Computed values

hydroxylated (-111) surface of monoclinic ZrO2, with 4.5 bridging OH groups per nm², bis(ethylcyclopentadienyl)ruthenium adsorbed on a full inhibitor layer of trimethoxy(propyl)silane (bound by Si(nPr)(OMe)3 + H* → SiC5H13O2* + CH4O; 2.3 per nm²), less one molecule per cell,, cell footprint 1.33 nm² / r²SCAN+rVV10 / shortest hydrogen–zirconium distance, from the molecule to the surface 2.96 Å / height of the precursor's Ru relative to the undisturbed layer's topmost non-H atom -1.6 Å / net Bader charge of the adsorbed molecule 0.01 e